Calculated properties

β-Si3N4(0001) with 6.0 NH2/nm² and 6.0 NH/nm², band of the skeletal bend at CH bonded to two C and Ru (mixed with the antisymmetric Ru-C stretch of CH bonded to two C and Ru; the lower in wavenumber of 2 such; 2 modes per cell) at the reacting site after the step N-H* + RuCp2 → N-Ru(C5H5)* + CpH, cell area 1.5 nm²
functional: DFT (PBEsol)
remark: not checked against measurements; the product may have lower forms; rough, from few k-points
absolute IR intensity A per cell (E ∥ surface, both directions summed): 9.9 km/mol

TiN(111)/Hf0.5Zr0.5O2 (orthorhombic)/TiN(111) + 5.6 O/nm², O atom (bonded to 1 Hf at 2.10 Å, 2 Zr at 2.14 to 2.22 Å and 1 Y at 2.26 Å; bonded to the added Y; 3.6 Å into the orthorhombic Hf0.5Zr0.5O2 from the electrode's outer plane that the polarization points towards) at Y on Hf's site (2.9 Å into the orthorhombic Hf0.5Zr0.5O2 from the electrode's outer plane that the polarization points towards) in a stack
functional: r2SCAN ΔSCF
remark: atoms' shifts narrowly missed their lab check; one small model of the interface; the oxide has a head-to-head domain wall; the oxide's binding energies are probably too high
O 1s core-electron binding energy (CEBE) from the Fermi level, with one-line calibration to experiment: 531.95 eV

amorphous oxide of Ga and Zn in the atomic ratio 1:1, Ga atom (bonded to 4 O; to 5 O without the defect; 2.37 Å from the defect) at an O vacancy holding one H (charge +1; as H on metal; the missing O was bonded to 3 Ga; nearest metals Ga at 1.9 Å, Ga at 2.4 Å, Ga at 2.8 Å, Zn at 2.9 Å and Zn at 3.4 Å)
functional: DFT (r2SCAN)
remark: not checked against measurements; a learned potential made the glass; without the cell's charged background, about 0.2 eV higher per unit of positive charge; with the core hole its sign may differ
Ga 1s XPS binding energy shift (initial-state approximation) referenced to the mean of all Ga sites in the defect-free film: 0.51 eV
ΔEB(Ga 1s, initial state) with respect to the same site in the defect-free cell: 0.36 eV

amorphous InGaZnO4, O atom (of those within 4 Å) whose 1s level changes most at an O vacancy holding one H (charge -1; with two electrons trapped on metals)
functional: HSE06 on r2SCAN geometries
remark: such values missed their lab check; a learned potential made the glass; most sites may ionize in a larger cell; some sites aren't minima in HSE06; some sites include a lasting rearrangement of the glass; most sites are probably less stable than at charge +1
mean absolute nuclear quadrupole coupling constant C_Q of oxygen-17 across the 9 sites bonded to 2 indium and 1 gallium neighbours: 4.61 MHz
mean ¹⁷O abs(C_Q), 7 sites bonded to 2 In, 1 Ga and 1 Zn: 3.06 MHz
mean absolute nuclear quadrupole coupling constant C_Q of oxygen-17 across the 4 sites bonded to 2 indium and 2 zinc neighbours: 3.39 MHz
mean ¹⁷O abs(C_Q), 7 sites bonded to 1 In, 1 Ga and 1 Zn: 5.25 MHz
mean ¹⁷O abs(C_Q), 5 sites bonded to 1 In, 1 Ga and 2 Zn: 2.57 MHz
mean absolute nuclear quadrupole coupling constant C_Q of oxygen-17 across the 6 sites bonded to 1 indium and 3 zinc neighbours: 3.18 MHz

SiCl2OC(CH3)(CHC(CH3)(O)) on CoSi2(110) terminated by both Co and Si
functional: rev-vdW-DF2
longest intra-adsorbate C-O bond length: 1.50 Å
intra-adsorbate O–Si bond length: 1.80 Å
intra-adsorbate Si–Cl bond length: 2.10 Å

(010)-oriented YF3 surface, reaction YBr3* → Y vacancy + YBr3(g) at a top Y atom (originally bonded to 8 F), 1.66 nm² surface cell
functional: rev-vdW-DF2//r2SCAN+rVV10
remark: not checked against measurements
E_des(etch product): 5.34 eV

amorphous 3:2:1 indium-gallium-zinc oxide, O atom (bonded to 2 In, 1 Ga and 1 Zn; 3.49 Å from the defect) at an O vacancy with one H 2.3 Å away (charge -1; as H on metal; the missing O was bonded to 2 In and 2 Ga; the metals nearest to the vacant site are In at 1.8 Å, Ga at 2.2 Å, In at 2.4 Å, Ga at 2.4 Å and In at 2.8 Å)
functional: DFT (r2SCAN)
remark: such values missed their lab check; a learned potential made the glass; metals trap two of the electrons, and in HSE06 such forms are almost never as stable as charge +1; the sign means little, as η is near 1
NQCC C_Q for ¹⁷O: 2.22 MHz
asymmetry ηQ of the quadrupole coupling tensor: 0.93

Ni(CH2CHCH2)2 adsorbate on delta-Ni2Si(100) indexed with b < a < c, Ni termination, precovered with H at 7.6 nm⁻², surface cell area 1.05 nm²
functional: r2SCAN+rVV10//rev-vdW-DF2
remark: the same calculation in rev-vdW-DF2 missed its lab check on clean surfaces
ΔE_ads (negative for stable adsorption): -2.60 eV

the reaction AlClI* → AlI* + Cl* on Al/Cu-terminated θ-CuAl2(101)
functional: rev-vdW-DF2
remark: this method missed its lab check; the surface itself rearranges
ETS − EIS, with the adsorbed reactant as initial state: 0.35 eV

α-Ga2O3 [R-3c], vacant O lattice site, in the q = +2 charge state
functional: r2SCAN + T-matrix
remark: not checked against measurements; the defect's scattering is probably a little low; a charged defect's resonance can depend on the cell's size; the change in the bonds probably reaches beyond the atoms calculated; a lower structure may have been missed; this charge state may not be the stable one
lowest resonance frequency in phonon scattering from the phase shifts, including broad resonances: 7.5 THz

CuAu-I ordered In0.5Ga0.5As [P-4m2], (Zn_Ga–Sn_In) defect complex, In and Ga in alternate (001) planes (the real alloy is mostly random), charge 0, atom: Zn with 4 As at 2.46 to 2.51 Å, part of the defect
functional: PBEsol ΔSCF on r2SCAN geometries
remark: such values missed their lab check, which had only other elements; one k-point can split like atoms by about 0.3 eV
Zn 2p XPS chemical shift vs. Zn on the Ga site (q = -1): 0.24 eV

Ru diffusion along the coincidence interface of Cu(111) with β-Si3N4(0001), matched at 9:1 surface cells, rotated by 0°, Si3N4 strained by -0.3% and -0.3%
functional: RPBE
remark: the same calculation in r2SCAN missed its lab check; an idealized interface
relative energy of substitutional Ru, referenced to the most stable Ru state there: 0.00 eV
energy difference between the substitutional Ru–vacancy pair on Cu sites and the most stable state of Ru there: 0.56 eV
energy of the Ru interstitial/interstitialcy relative to the lowest-energy Ru configuration there: 0.25 eV

monoclinic Hf0.25Zr0.75O2, space group P21/c, with Si substituted on 3.12% of the cation sublattice, stress-free, Zr24Hf7SiO64 SQS supercell, one configuration
functional: r2SCAN+rVV10
Si effective coordination number: 4.0
average bond length of Si: 1.671 Å
Zr effective coordination number: 6.6
average bond length of Zr: 2.136 Å
Hf effective coordination number: 6.6
average bond length of Hf: 2.125 Å

MgO [Fm-3m], Pd_Mg, charge -1, spin 1/2, about D4h symmetry, nucleus: O with 5 Mg at 1.99 to 2.12 Å and 1 Pd at 2.24 Å, 2.24 Å from the atom with the most spin, mean of 4 alike
functional: r2SCAN on HSE06 geometries
remark: in a test radical the isotropic part was over 25% off the all-electron value
¹⁷O A_iso: -50.6 MHz
anisotropic ¹⁷O hyperfine coupling constant b (A∥ = a + 2b): -11.3 MHz

Nb-substituted perovskite KTaO3 (4 Nb on Ta sites per 8 formula units), SQS (one configuration), zero-stress relaxation, space group Cc
functional: r2SCAN+rVV10
remark: not checked against measurements
average K bond length: 2.821 Å
shortest bond distance involving potassium: 2.770 Å
effective coordination number (ECoN) of K: 11.9
maximum displacement of potassium atoms from their ideal sites: 0.06 Å
average Ta bond length: 1.990 Å
shortest bond distance involving tantalum: 1.934 Å

amorphous 1:4:1 indium-gallium-zinc oxide, Zn atom (bonded to 4 O; 2.67 Å from the defect) at interstitial H (charge -1; as a hydroxyl; nearest metals Zn at 2.4 Å, Ga at 2.5 Å, In at 2.6 Å, Zn at 2.7 Å and Zn at 2.7 Å)
functional: DFT (r2SCAN)
remark: such values missed their lab check; a learned potential made the glass; it may ionize in a larger cell; metals trap two of the electrons, and in HSE06 such forms are almost never as stable as charge +1
⁶⁷Zn quadrupolar coupling constant C_Q: 31.3 MHz
asymmetry ηQ of the quadrupole coupling tensor: 0.17

HfSiO4 [I41/amd], P on Si's site next to a vacancy of O, charge -3
functional: DFT (r2SCAN)
remark: such values missed their lab check, which had only other elements; the frozen core may make Hf's shifts 10 to 20% too large
Hf 4f initial-state CLS (binding-energy scale, perfect-crystal reference) of one atom at a distance of 2.6 Å from the defect centre: -1.76 eV
Hf 4f initial-state CLS (binding-energy scale, perfect-crystal reference) of one atom at a distance of 3.0 Å from the defect centre: -1.62 eV
Hf 4f initial-state CLS (binding-energy scale, perfect-crystal reference) of one atom at a distance of 3.1 Å from the defect centre: -1.23 eV
Hf 4f initial-state CLS (binding-energy scale, perfect-crystal reference) of one atom at a distance of 3.9 Å from the defect centre: -1.40 eV
Hf 4f initial-state CLS (binding-energy scale, perfect-crystal reference) of one atom at a distance of 4.0 Å from the defect centre: -1.63 eV

gas-phase ligand exchange Ni(CH2CHCH2)Cp + In(CH3)3 → Ni(CH3)Cp + In(CH2CHCH2)(CH3)2
functional: r2SCAN-D4//ωB97X-D3(BJ)
remark: not checked against measurements
heat of reaction ΔH at 298 K: 142.7 kJ/mol

elementary step SiH2OC(CF3)(CHC(CF3)(O))* → SiHOC(CF3)(CHC(CF3)(O))* + H* over the Rh(100) slab
functional: rev-vdW-DF2
remark: this method missed its lab check; the saddle is mainly another motion than the bond's breaking; further bonds break past the saddle
ETS − EIS, with the adsorbed reactant as initial state: 0.02 eV

bare Si(100), with buckled dimers (p(2×2)), one impact of a neutral 25 eV Ne atom, incident along the normal, on a line that passes 1.79 Å from Si at the top and 0.84 Å from Si 1.4 Å below the top, slab at 0 K, at the moment of the greatest force on the projectile
functional: r2SCAN molecular dynamics
remark: one trajectory, not a mean
force acting on the projectile: 22.2 eV/Å
internuclear distance between the projectile and the closest Si atom: 1.40 Å
depth of the projectile relative to the highest host atom (positive below, negative above): 0.68 Å
projectile kinetic energy: 14.14 eV

Ge(100)-(2×1):H (one H on each dimer atom) with 3.1 H per nm² replaced by Br, removal of one surface atom as GeBr(g), 1.28 nm² surface cell
functional: r2SCAN+rVV10
remark: not checked against measurements; an upper bound
ΔE_removal at the most favorable site found, with any ligands drawn from the surface: 5.14 eV

Y single atom + V_S(top) + V_S(bottom), nearest pair, in free-standing 1T-PtS2 monolayer
functional: RPBE on r2SCAN+rVV10 geometries
remark: not checked against measurements; the empty opening is metastable; a trap on the path costs more to leave; leaving the opening costs more
barrier to cross the sheet from its landing position: 1.28 eV

HfZrO4 [Pc], Sb on Hf's site, net spin 1 μB at charge -2 and 0 μB at charge -3, in a metastable form at charge -2
functional: DD-r2SCAN
remark: one charge is never the lowest (negative U); the same atoms are lower as another defect; the host also self-traps holes; such values missed their lab check
vertical emission energy for radiative hole capture at charge state -3: 3.87 eV
vertical absorption energy for exciting a valence band electron to the defect at charge -2: 6.12 eV

clean GaSb(110) surface, reaction Ga(CH3)3(g) → Ga(CH3)2* + CH3* (dissociative adsorption; Ga(CH3)2 goes to the Sb atom and CH3 to the Ga atom) at two bonded surface atoms (bare Ga and bare Sb), 1.58 nm² surface cell
functional: ωB97M-V//r2SCAN+rVV10
remark: not checked against measurements
precursor-state adsorption energy before reaction (negative = bound): -0.85 eV
reaction energy with the separated reactants as the zero of energy, to the product: -1.34 eV